Simulation summary

Crystal & System & Method & Remark & Result \\
\hline
CH$_{3}$CH$_{2}$CHC* → CH$_{3}$CHCHC* + H* on the Mo/Si-terminated (110) surface of tetragonal MoSi$_{2}$ & - & optB88-vdW//rev-vdW-DF2 & not checked against measurements & reaction energy for separately adsorbed reactants and products 0.08 eV \\
the reaction TaF* → Ta* + F* on Si-terminated TaSi2(10-12) precovered with 2.6 SiCl per nm² & 1.53 nm² cell & RPBE//rev-vdW-DF2 & this method puts whole depositions too far uphill & reaction energy for separately adsorbed reactants and products 1.42 eV \\
dissociation of adsorbed SiHOCH(CH$_{3}$)$_{2}$ into adsorbed CH$_{3}$CH(CH$_{3}$)O and SiH on Si/Ti-terminated C54-TiSi$_{2}$(131) (axis setting a < b < c) & - & optB88-vdW//rev-vdW-DF2 & not checked against measurements & reaction energy for separately adsorbed reactants and products -0.42 eV \\
N$_{2}$H$_{4}$* → 2 NH$_{2}$* on Cp-precovered Rh(211) (1.7 Cp/nm²) & lateral cell area: 1.78 nm² & r²SCAN+rVV10//rev-vdW-DF2 & not checked against measurements; the search may have missed a lower arrangement of the layer; the slab's lower magnetic state isn't used & reaction energy for separately adsorbed reactants and products -2.38 eV \\
reaction AlCpI2* → AlI2* + (Cp)* on Al/Cu-terminated θ-CuAl2(101) & - & rev-vdW-DF2 & this method puts whole depositions too far uphill & reaction energy for separately adsorbed reactants and products 0.25 eV \\
the reaction TaCp2(NH)* → TaCp2N* + H* on N-terminated ε-TaN(10-11) & - & optB88-vdW//rev-vdW-DF2 & this method puts whole depositions too far uphill; an adsorbate's ring lies on the surface, and has nearly left its metal & reaction energy for separately adsorbed reactants and products -0.67 eV \\
splitting of surface-bound SiHCl$_{3}$ into adsorbed SiCl$_{3}$ and one hydrogen adatom on the silicon-terminated (110) face of Mo$_{3}$Si precovered with 8.9 carbon atoms per square nanometer & simulation cell of 1.35 nm² in the surface plane & optB88-vdW//rev-vdW-DF2 & not checked against measurements; the surface itself rearranges; an adsorbed state may be short-lived; may include a further rebuilding of the surface & reaction energy for separately adsorbed reactants and products -1.12 eV \\
hydrogen-free a-SiOC containing 9 at.% carbon (Si$_{42}$C$_{10}$O$_{64}$ cell) & reaction Si-C + CH3OH → Si-OCH3 + H-C of one molecule with one Si-C bond, mean of representative bonds, n = 3 & r²SCAN+rVV10 & this method missed its lab check on reaction energies; the glass is a bond-switching model & net reaction energy E$_{rxn}$ (reference: molecule in vacuum and empty glass matrix, negative values favorable) 0.68 eV \\
H atom transfer from adsorbed CH$_{2}$CH to the Al-terminated Ni$_{2}$Al$_{3}$(10-11) surface, leaving CH$_{2}$C* & - & r²SCAN+rVV10//rev-vdW-DF2 & not checked against measurements & reaction energy for separately adsorbed reactants and products -0.28 eV \\
the reaction Si3H8* → SiH3SiHSiH3* + H* on Si-terminated PtSi(011) (axes b < a < c) precovered with 6.3 Cl per nm² & 1.58 nm² cell & RPBE//rev-vdW-DF2 & not checked against measurements; the surface itself rearranges & reaction energy for separately adsorbed reactants and products 1.21 eV \\
elementary step CHC(O)CHC(CH)O* + * → CHC(O)CC(CH)O* + H* on Ir(100) & - & RPBE//rev-vdW-DF2 & not checked against measurements & reaction energy for separately adsorbed reactants and products -0.75 eV \\
a-Zn$_{2}$SiO$_{4}$ & reaction Si-O + NH3 → Si-NH2 + H-O of one molecule with one Si-O bond, minimum over the sampled bonds of this type & rev-vdW-DF2 on r²SCAN+rVV10 geometries & the same calculation in r2SCAN+rVV10 missed its lab check on reaction energies; a learned potential made the glass; the search is unsure in glasses with a metal & net reaction energy E$_{rxn}$ (reference: molecule in vacuum and empty glass matrix, negative values favorable) -0.40 eV \\